DFT results

Calculations on Cs2UI4Cl2 (C2/m) with r²SCAN+U yield a magnetization M of 0.22 μ_B/atom.